Ag₃Sc₂Y₃ [Immm]; r2SCAN meta-GGA; mean Bader charge (Y) 1.45 e; mean Bader charge (Ag) -1.81 e
FeMo₂W [Cmmm]; r2SCAN meta-GGA; bulk modulus 246 GPa